r²SCAN+rVV10 gives a C atom (in C4H12N, which has no bond to the surface; bonded to 3 H and C; 2.0 Å below the adsorbate-free surface's top heavy atom) of reacted HNEt2 (turned into C4H12N (with H from the slab, with no bond to the surface)) on non-crystalline SiO<sub>2</sub> carrying 4.1 OH per nm² of surface (coverage 0.69 per nm²) (remark: one small patch, and a learned potential made the glass; the surface is metastable, as it has a lower form; other products may be lower) a bond distance R(C–H) of 1.09 Å and an interatomic distance between bonded C atoms of 1.51 Å.
r²SCAN+rVV10 predicts that a C atom (in C4H8O; bonded to 3 H and C) of reacted butanal (inserted into a surface Si-Si bond) on Si(100)-(2×1):Cl with Cl–Si–Si–Cl dimers (coverage 0.85 per nm²) (remark: other products may be lower) has a bond distance R(C–H) of 1.09 Å, an interatomic distance between bonded C atoms of 1.52 Å and a Δz above the uppermost heavy atom of the adsorbate-free surface of 3.2 Å.